When Ni2Pt2Al5Si3 (nickel platinum aluminum silicide) in Fmm2, orthorhombic is calculated with OFR2 (remark: doubtful: it includes the strain energy of another functional's geometry), the NiPtAl4–NiPtSi4 mixing energy (P4/mmm endmembers as reference) is -85.30 meV per atom.